{"compound": "tetragonal hafnium dioxide", "system": "(1 0 0) facet, d_slab = 8.8 Å", "method": "GGA-PBE", "calculated bandgap [eV]": 3.23, "experimental value": "bulk HfO2 (phase not stated): band gap = 5.8 eV (approximate value)"}
{"compound": "TiTa2Nb2N5", "space_group": "I4/mmm", "system": "neutral Ta-site vacancy, supercell size: 50 atoms", "method": "GGA-PBEsol", "mean outward NN displacement Δr around the defect [Å]": 0.002, "maximum displacement of a host atom from its unrelaxed position [Å]": 0.141}